## BaSnGe₃O₉ in P-6c2
HSE06 results
calculated smallest direct band-gap energy E_g,dir: 5.00 eV
calculated band gap with SOC: 4.88 eV
calculated minimum vertical band gap in the presence of SOC: 4.99 eV

## SrHfTe₃ in C2/m
r2SCAN+rVV10 results
calculated smallest direct band-gap energy E_g,dir: 1.45 eV
calculated band gap with SOC: 0.71 eV

## C₁₉H₁₈O in C2
HSE06 results
calculated smallest direct band-gap energy E_g,dir: 3.49 eV
calculated band gap with SOC: 3.49 eV

## C₁₄H₁₂CdN₆O₂S₂ in P2₁/c
r2SCAN+rVV10 results
calculated smallest direct band-gap energy E_g,dir: 2.67 eV